At the r2SCAN+U level, Ce3Be3Cr2O12 (Ia-3d) shows a shear modulus μ of 98 GPa and an elastic modulus of 252 GPa.
According to r2SCAN+D4, Hf$_{4}$C$_{3}$Cl$_{2}$ (P$\bar{3}$m1) has a shear modulus μ of 44 GPa and an elastic modulus of 110 GPa.